* Cr1 Cu1 S3 Sr1 (P21/m, no. 11), T = 300 K: r2SCAN median free path (heat carriers) 37 nm, median speed (heat carriers) 2.7 km/s, median lifetime (heat carriers) 12 ps
* Na3Tl3CaI8 (R-3m): r2SCAN+rVV10 rms displacement along one axis at 0 K (Na) 0.080 Å, rms displacement along one axis at 0 K (Tl) 0.049 Å, rms displacement along one axis at 0 K (Ca) 0.060 Å, rms displacement along one axis at 0 K (I) 0.051 Å